Calculated properties

We ran HSE06 on r2SCAN geometries on an O atom (bonded to 2 Ga and 1 Zn; 3.47 Å from the defect) at an O vacancy (charge +2; the missing O was bonded to 2 Ga and 1 Zn; nearest metals Zn at 1.8 Å, Ga at 2.1 Å, Ga at 2.6 Å, Zn at 3.0 Å and Ga at 3.3 Å) in amorphous Ga-Zn oxide (Ga:Zn = 2:1) (remark: such values missed their lab check; a learned potential made the glass) and found that its C_Q (e²qQ/h) of ¹⁷O is 4.43 MHz. When an O atom (bonded to 4 In; to 3 In without the defect; 2.92 Å from the defect) at an O vacancy (charge +2; the missing O was bonded to 2 In, 1 Ga and 1 Zn; nearest metals Ga at 2.0 Å, In at 2.1 Å, Zn at 2.2 Å, In at 2.2 Å and In at 3.4 Å) in amorphous In-Ga-Zn oxide (In:Ga:Zn = 3:2:1) is calculated with LAK on r2SCAN geometries (remark: such values missed their lab check; a learned potential made the glass), the C_Q (e²qQ/h) of ¹⁷O is -3.34 MHz. We ran HSE06 on r2SCAN geometries on an O atom (bonded to 4 In at 2.08 to 2.37 Å) in indium gallium oxide (amorphous, 2 In per 1 Ga) (quenched sample no. 4, free of defects) (remark: such values missed their lab check; a learned potential made the glass) and found that its C_Q (e²qQ/h) of ¹⁷O is 2.30 MHz. When an O atom (bonded to 3 Ga at 1.82 to 2.19 Å) in gallium zinc oxide (amorphous, 5 Ga per 1 Zn) (quenched sample no. 6, free of defects) is calculated with HSE06 on r2SCAN geometries (remark: such values missed their lab check; a learned potential made the glass), the C_Q (e²qQ/h) of ¹⁷O is 4.10 MHz.